Calculations on PtRh2Cu in #65 with HSE03 yield a V/N of 13.7 Å3/atom. With r2SCAN meta-GGA, we obtain for SrZrO2Te in #99 an electron band mass of 0.42 m₀. With DFT (PBEsol), we obtain for Cs3Ag2AuCl6 in C2/m a lowest zone-center optical phonon frequency (negative if imaginary) of 14.05 cm^-1, an average ε_∞ of 2.242 and a long-wavelength refractive index n_∞ averaged over polarisation directions of 1.497. Calculations on LiCaRuGa3 in R3m (-0.75% biaxial strain in the (0001) plane) with HSE06 hybrid DFT yield a V/N of 17.4 Å3/atom.